Palladium incorporated on the indium sublattice in zinc-blende indium phosphide (using elemental reference phases for the atomic chemical potentials) was studied in r2SCAN+rVV10 with HSE06 band edges (remark: not checked against measurements), where its formation energy with Fermi level in mid gap equals 2.16 eV and its most stable charge with Fermi level in mid gap equals 0.00 e.
V_O near the a-SiO2/a-InGaZnO4 interface (1.6 Å into the amorphous SiO2 from interface 1, total charge 0, reaction: the O vacancy + H2 → 2 H on its cations) was studied in r2SCAN+rVV10 + transition-state theory with a kT/h prefactor (remark: one path at one site in one model; the bonds that change differ from those named; may include a change elsewhere in the stack; not checked against measurements), where its log10 of the zero-point-corrected forward rate per second (at 125 °C) equals -8.7, its log10 of the zero-point-corrected forward rate per second (at 400 °C) equals 0.4, its log10 of the zero-point-corrected reverse rate per second (at 125 °C) equals -12.0 and its log10 of the zero-point-corrected reverse rate per second (at 400 °C) equals -1.6.
Ca7Tl3N2 (Cmmm) (r2SCAN structure, axes c < a < b) was studied in GGA-PBEsol, where its ballistic conductance per area (across the (001) plane) equals 0.402 ×10¹⁵ S/m², its ballistic conductance per area (across the (100) plane) equals 0.256 ×10¹⁵ S/m², its ballistic conductance per area (across the (010) plane) equals 0.128 ×10¹⁵ S/m², its ballistic conductance per area (across the (110) plane) equals 0.257 ×10¹⁵ S/m², its ballistic conductance per area (across the (101) plane) equals 0.398 ×10¹⁵ S/m² and its ballistic conductance per area (across the (011) plane) equals 0.399 ×10¹⁵ S/m².
Within r2SCAN+rVV10, the reaction Si-H + CH3OH → Si-OCH3 + H2 of one molecule with one Si-H bond in hydrogenated amorphous silicon nitride (SiN:H) with 20% H (modelled as Si44N62H26) (at one 1.47 Å bond picked as typical, with the attacked Si bonded to H at 1.47, N at 1.69, N at 1.70 and N at 1.71 Å, and the leaving H to 1 Si, with the molecule beside it, before it reacts) (remark: the glass is a bond-switching model) is found to have a Bader charge of the attacked Si of 3.02 e, a Bader charge of the leaving H of -0.68 e, a Bader charge of the molecule's O of -1.19 e and a Bader charge of the transferred H of 0.61 e.